Calculated properties

Crystal	Symmetry	Case	Method	Remark	Result
Hf2PSe	R3m	(11-20) surface, 3.6 Å film	r2SCAN	doubtful	density of states within about 0.2 eV of the Fermi level 0.377 states/eV per atom
monoclinic HfNb$_{2}$Mo$_{8}$(100) surface	C2/m	thickness t = 7.8 Å	vdW-DF3-opt1	-	density of states within about 0.2 eV of the Fermi level 1.040 states/eV per atom
trigonal TiPdTe$_{4}$	P$\bar{3}$m1	cobalt-on-palladium substitution, substituted fraction x = 1/4	HSE06	doubtful: it includes the strain energy of another functional's geometry	substitution energy 0.2 eV
BaZnSi	P63/mmc	(11-20) surface, 8.6 Å film	BEEF-vdW	-	ionization energy 3.2 eV